{"formula": "β-Ga₂O₃ (space group C2/m) doped with 3.2×10²¹ cm⁻³ I (5.56% substitution on the O sublattice)", "case": "neutral dopants in periodic images, 3 Ga neighbours, 1 tetrahedral, cell of undoped host at r2SCAN, no SOC", "xc": "DFT-r2SCAN", "remark": "not checked against measurements; the valence band edge is ill-defined", "calculated mean energy of the third-lowest impurity band in the gap (above the valence band edge) [eV]": 0.99, "calculated bottom of the third-lowest impurity band in the gap (above the valence band edge) [eV]": 0.83, "calculated top of the third-lowest impurity band in the gap (above the valence band edge) [eV]": 1.16, "filling of the third-lowest impurity band in the gap [%]": 100, "share on I of the third-lowest impurity band in the gap [%]": 44, "share on I's neighbors of the third-lowest impurity band in the gap [%]": 4}